Task: estimate the GW (G₀W₀@PBE) result for tetragonal PbTiO3 in P4mm (-2.4% biaxial strain in the (100) plane) (remark: doubtful: the step to a band edge, which was taken from another method's bands, may not hold here).
Answer: computed electronic band gap 3.52 eV

Q: What does GW (G₀W₀@PBE) give for PbSnSTe in No. 31?
A: The computed electronic band gap is 0.45 eV.

Q: What does HSE03 give for Mg2CrMoO8 in Amm2?
A: The computed electronic band gap is 3.57 eV.

Q: What does PBEsol give for RuTi in No. 221 (cell parameters taken from ScRu)?
A: The computed electronic band gap is 0.00 eV.
In experiments on unstrained RuTi (B2, Pm-3m), the band gap is 0 eV (a metal, no gap).

Task: estimate the LDA result for PtSn$_{3}$S$_{8}$ in No. 166 ((0001)-plane biaxial strain: +1.6%).
Answer: computed electronic band gap 0.82 eV

Q: What does PBE give for a free-standing 2D crystal of Pt$_{2}$WTe$_{6}$?
A: The computed electronic band gap is 0.00 eV.

Q: What does PBE give for Y$_{3}$LaO$_{6}$ in No. 8 (uniaxial strain ε = +1.6% along [001])?
A: The computed electronic band gap is 4.05 eV.

Q: What does LDA give for NbWTaP$_{3}$ in No. 156?
A: The computed electronic band gap is 0.00 eV.

Q: What does PBE give for MoW$_{2}$N$_{3}$ in No. 187 (uniaxial strain ε = -1% along [1$\bar{1}$00])?
A: The computed electronic band gap is 0.00 eV.

Task: estimate the PBE result for Zn$_{2}$Be$_{3}$Mg$_{3}$S$_{8}$ in No. 12 (at a pressure of 4 GPa).
Answer: computed electronic band gap 0.93 eV

Task: estimate the GFN1-xTB (tight binding) result for FeTi2S2Se2 in C2/m (at 10 GPa) (remark: doubtful: it relaxed to a cell whose proportions differ from the given one's by over 8%).
Answer: computed electronic band gap 0.00 eV

Task: estimate the PBEsol result for La$_{2}$F$_{3}$Br$_{3}$ in No. 174.
Answer: computed electronic band gap 3.62 eV

Task: estimate the PBEsol result for ordered Ge$_{0.5}$SiSn$_{0.5}$C in No. 8 ((100)-plane biaxial strain: -1.5%).
Answer: computed electronic band gap 0.00 eV

Task: estimate the GW (G₀W₀@PBE) result for HfSnO4 in P-4m2.
Answer: computed electronic band gap 3.12 eV

Q: What does PBE0 give for Hg$_{6}$SSe$_{5}$ in No. 146?
A: The computed electronic band gap is 0.75 eV.

Q: What does LDA give for HfSnS$_{2}$Se$_{2}$ in No. 156?
A: The computed electronic band gap is 0.51 eV.